[WC] ordered Al₁.₂₅Ga₀.₇₅O₃ (space group P1, No. 1) (remark: doubtful: it includes the strain energy of another functional's geometry): excess enthalpy over a mechanical mixture of Pbcn Ga₂O₃ and Pbcn Al₂O₃ = -0.521 meV per atom